First-principles data

Crystal	Space group	System	Method	Remark	Result	experiment
SI₂	P4₂/mnm	-	rSCAN	doubtful	CBM effective mass 0.44 m₀	-
WMoO₄	Cm	at 3 GPa	PBE+D3(BJ)	without LO-TO splitting	highest-frequency Γ mode without LO–TO splitting 721 1/cm	-
LaY2AlO6	P3m1	on the lattice of LaY2ScO6	r2SCAN	-	computed energy gap 3.49 eV	-
GeSc₂Te₄	-	isolated sheet, +0.8% uniaxial strain along a shortest lattice vector	HSE06	-	computed energy gap 1.33 eV	-
NaPO₃	R3̄c	-	LDA	-	a 4.790 Å; cell parameter along the c axis 11.63 Å	-
α-SnS	Pnma	-	LDA	-	computed energy gap 0.49 eV	band gap 1.08 eV (300 K, optical absorption)
RbNbO₃	Pm3̄m	-	r²SCAN+rVV10	-	arithmetic mean of the Voigt and Reuss shear moduli 130.4 GPa; E_Hill 320.1 GPa; elastic modulus C11 410.3 GPa; elastic modulus C12 88.67 GPa; elastic modulus C44 113.3 GPa	-
PbHg₂SeTe₂	Imm2	-	HSE06	-	computed minimum vertical band gap 0.857 eV	-